Calculated properties

Crystal	Space group	Case	Theory	Remark	Result
c-In2O3	-	Co incorporated on the In sublattice (Co_{In}), on the In site with 6 O neighbours at a mean 2.18 Å, net spin 3 μB at charge +1 and 4 μB at charge 0, in a metastable form at charge +1	r²SCAN	a lower electronic state was found; the spin is unsure; such energies were too low in their lab check	Eem^vert (e⁻ capture, initial q = +1) 0.11 eV
cubic Y2O3	Ia-3, no. 206	Ge-Ge pair (Ge_{Y}–Ge_{Y}), charge +1, spin 1/2, on the Y site with 6 O at a mean 2.28 Å and the Y site with 6 O at a mean 2.28 Å, about C1 symmetry, nucleus: O with 3 Y at 2.17 to 2.23 Å, 2.6 Å from the atom with the most spin	r2SCAN on HSE06 geometries	this charge is never the stable one; in a test radical the isotropic part was over 25% off the all-electron value	isotropic part of the ¹⁷O hyperfine tensor -47.2 MHz; anisotropic ¹⁷O hyperfine coupling constant b (A∥ = a + 2b) -10.9 MHz
the aqueous cleavage of the B-O bond of B(OH)2-OSi(OH)3 (a cluster model of borosilicate glass) by water	-	4 further explicit waters, in pure water, associative path	ωB97M-V/C-PCM//B3LYP-D4	this method missed its lab check	ΔG‡ at 25 °C (maximum rise in G from the reactants or any prior minimum) 63.0 kJ/mol; decadic logarithm of the Eyring–Polanyi rate per bond in s⁻¹ at 25 °C in neat water 1.8
a Si dangling bond (backed by two C and one O) near the interface of SiO2 on 3C-SiC(001)	-	0.8 Å into the 3C-SiC from interface 2, total charge 0, reaction: Si• + H2 → Si-H + H	r2SCAN + transition-state theory with a kT/h prefactor	one path at one site in one model; the same calculation in HSE06 missed its lab check	log10(k_forward [s⁻¹]), ZPE included, at 125 °C -2.2; log10(k_forward [s⁻¹]), ZPE included, at 400 °C 4.2
bare Ru(0001)	-	band of the rock of NH2 bonded to two Ru (one mode per cell) at the reacting site before the step NH2* → NH* + H* (earlier: NH2 is adsorbed alone), 1.0 nm² cell	PBEsol	not checked against measurements	IR intensity per cell with the field normal to the surface 0.0 km/mol
an O vacancy holding one H in amorphous In-Ga oxide (In:Ga = 2:1)	-	mean over 9 sites with 2 In + 1 Ga around the site	HSE06	a learned potential made the glass; not checked against measurements; in r2SCAN it would probably ionise first at some sites	lowest saddle-point energy relative to the metal-bound H state for a single hop to a hydroxyl, q = +1 1.07 eV
amorphous In-Ga-Zn oxide (In:Ga:Zn = 1:3:6)	-	O atom (bonded to 1 Ga and 2 Zn at 1.81 to 1.94 Å), defect-free, quenched sample 5	r²SCAN	such values missed their lab check; a learned potential made the glass	nuclear quadrupole coupling constant C_Q of ¹⁷O 5.42 MHz; η (EFG) 0.22
alpha-Al2O3	R-3c, no. 167	Si-Ca pair (Si_{Al}–Ca_{Al}), charge -2, atom: O with 1 Si at 1.67 Å, 2 Al at 1.83 to 2.02 Å and 1 Ca at 2.13 Å, 1.7 Å from the defect	r²SCAN	-	net Bader charge on O in the ground state -1.65 e; shift in the QTAIM atomic charge of O from its value in the defect-free crystal 0.02 e
post-reactive complex for MoH(O)2Cl + AlH3 → MoH2(O)2 + AlH2Cl (ligand exchange, gas phase)	-	singlet	PW6B95-D3(BJ)//ωB97X-D3(BJ)	not checked against measurements	ΔH(298 K) relative to separated reactants -177.7 kJ/mol
a (111) superlattice of perovskite CaTiO3 and CaHfO3	-	2 and 2 cation planes in turn, stress-free, space group Pc, pseudocubic axes a ≤ b ≤ c	PBEsol	the same calculation in r2SCAN+rVV10 missed its lab check	a-axis soft-mode frequency 90 cm⁻¹; frequency of the soft mode polarized along b 114 cm⁻¹; soft-mode frequency along the c axis 114 cm⁻¹; soft-mode dielectric strength normalised to the sum over all polar phonons (E ∥ a) 0.16; fractional soft-mode contribution to ε_ion along b 0.23; fractional soft-mode contribution to ε_ion along c 0.23
bare monoclinic HfO2(-111)	-	band of the antisymmetric Si-Cl stretch of Cl bonded to Si (one mode per cell) at the reacting site after the step SiCl4 → SiCl3* + Cl*, 1.3 nm² cell	PBEsol	the product may have lower forms	avg. bond length (stretching bonds) 2.030 angstrom
the reactant complex of the gas-phase protolysis Ti(CH3)Cl3 + H2O2 → Ti(CH3)(OOH)Cl2 + HCl	-	singlet	ωB97X-D3(BJ)	-	H-Cl internuclear distance for the bond formed in going from reactants to products 2.26 angstrom; Mayer bond order of the new H–Cl bond made by the reaction 0.09
diamond cubic Si	Fd-3m, no. 227	Se-Pt pair (Se_{Si}–Pt_{Si}), charge +1, spin 1/2, about C1 symmetry, nucleus: Pt with 3 Si at 2.32 to 2.34 Å and 1 Se at 2.52 Å, part of the defect and with the most spin	PBEsol on HSE06 geometries	transition-metal guests' couplings missed their lab check; sensitive to the k-mesh; much of the isotropic part may be the PAW potential's error; rough, as it's sensitive to the k-mesh; the orbital term is left out, and may be large	¹⁹⁵Pt isotropic hyperfine constant -61.8 MHz
zinc-blende GaP	F-43m, no. 216	vacancy-O pair (V_{Ga}–O_{P}), charge 0, spin 1, about C3v symmetry, nucleus: P with 3 Ga at 2.34 to 2.36 Å, with the most spin, mean of 3 alike	PBEsol on HSE06 geometries	-	integrated spin magnetization in the atom's Voronoi volume 0.368 electrons
Ge(110) with adsorbed H covering the rest of the surface	-	band of the bend of GeH bonded to three Ge (2 modes per cell) beside the reacting site before the step SiH3CH3(g) → SiH2CH3* + H* (at two bonded surface atoms (bare Ge and bare Ge)), 1.4 nm² cell	rev-vdW-DF2	-	intensity-weighted ⟨ν̃_harm⟩ 547 cm⁻¹
alpha-GaN	-	H-In pair (H_{i}–In_{Ga}), net spin 1 μB at charge 0 and 0 μB at charge -1, in a metastable form at charge 0	r²SCAN	one charge is never the lowest (negative U); the pair isn't bound at some charges; from an extrapolated curve; such barriers missed their lab check, and real ones can be far lower	height of the crossing point above the initial-state minimum in the configuration coordinate diagram, hole capture at q = -1 0.36 eV